orthorhombic CdO5Sn2 (space group Cmcm)
functional: r2SCAN
remark: without LO-TO splitting
highest phonon wavenumber at q = 0 (without LO–TO splitting): 744 1/cm